## a free-standing (111) film of 10 cation layers cut from polar orthorhombic (Pca21) HfO2, polar axis c, with 1 × (F⁻ added on the positive face and O replaced by F on the negative face) per 45 Å² cell
one-shot HSE06 on r2SCAN+rVV10 orbitals and geometries results
remark: this method missed its lab check; the k-mesh can miss a band edge
ionisation energy (from the bulk band edge, polarization's positive face): 8.86 eV
ionisation energy (from the bulk band edge, polarization's negative face): 7.87 eV

## a free-standing (010) film of 6 cation layers cut from brookite (Pbca) TiO2, indexed on a 9.2 × 5.4 × 5.1 Å cell, with 5 H2O taken up on each face per 47 Å² cell
r2SCAN+rVV10 results
remark: the same calculation in HSE06 missed its lab check; some molecules are loosely bound and turn easily; sensitive to the arrangement of H; the k-mesh can miss a band edge
ionisation energy (from the bulk band edge, mean of both faces): 7.10 eV

## a free-standing (011) film of 8 cation layers cut from polar orthorhombic (Pca21) Hf0.5Zr0.5O2, polar axis c, Hf and Zr in alternate planes, 1×2 cell, with 3 × (OH⁻ added on the positive face and H⁺ added on the negative face) per 75 Å² cell
r2SCAN+rVV10 results
remark: the same calculation in HSE06 missed its lab check; it may have no barrier to the lower form; sensitive to the arrangement of H; only metastable; the k-mesh can miss a band edge
ionisation energy (from the bulk band edge, polarization's positive face): 6.53 eV
ionisation energy (from the bulk band edge, polarization's negative face): 6.72 eV

## freestanding (100)-oriented ZrO₂ thin film 6 cation layers thick, cut from the ferroelectric orthorhombic Pca2_1 phase, polar c direction, nothing adsorbed, each 51 Å² 1×2 cell with 1 O vacancy and 1 Zn in place of Zr, Zn in the second cation plane from the top
r2SCAN+rVV10 results
remark: not checked against measurements; the k-mesh can miss a band edge
ionisation energy (face near the dopants): 7.79 eV
ionisation energy (far face): 7.59 eV
electron affinity (face near the dopants): 3.79 eV
electron affinity (far face): 3.59 eV
calculated band gap (counting any surface states): 4.00 eV

## a free-standing (112) film of 8 cation layers cut from tetragonal (P42/nmc) ZrO2, indexed on a 3.6 × 3.6 × 5.2 Å cell, bare
HSE06 on r2SCAN+rVV10 geometries results
remark: this method missed its lab check; it may have no barrier to the lower form; only metastable; the k-mesh can miss a band edge
ionisation energy (from the bulk band edge, mean of both faces): 7.79 eV